the ZrN(100)/BaCO$_3$(001) interface was studied in r²SCAN+rVV10 with HSE06 band edges (remark: this method failed a lab check: a barrier's change between two metals on one substrate), where its electron barrier equals 0.455 eV and its hole barrier equals 5.81 eV.

Mo$_2$N(001) on an α-W(110) substrate, fit 3 was studied in r²SCAN+rVV10, where its work of separation equals 4.44 J/m², its shortest distance across equals 2.09 Å and its contact potential equals -1.31 eV.